{"formula": "HfTiNbN3", "sg": "Imm2, no. 44", "xc": "DFT (r2SCAN)", "average DOS within approximately ±0.4 eV of the Fermi level [states/eV per atom]": 0.363}
{"formula": "Hf3ZrSSe7", "sg": "Cm", "case": "sheet, 2 layers", "xc": "PBE+D3(BJ)", "cleaving energy [J/m²]": 0.45}
{"formula": "AlScO3", "sg": "P3m1, no. 156", "case": "atomically thin sheet, 1 layer", "xc": "PBE+D3(BJ)", "average distance from each atom to its closest neighbor [Å]": 1.849, "thickness t measured between outermost atomic centres [Å]": 4.444, "a-axis lattice constant [Å]": 3.123}
{"formula": "GaAlBAs3", "sg": "P3m1, no. 156", "case": "neutral aluminum-on-gallium antisite, 24-atom cell", "xc": "HSEsol", "calculated largest eigenvalue gap in the neighborhood of the Fermi level [eV]": 1.075, "calculated HOMO-LUMO gap [eV]": 1.075}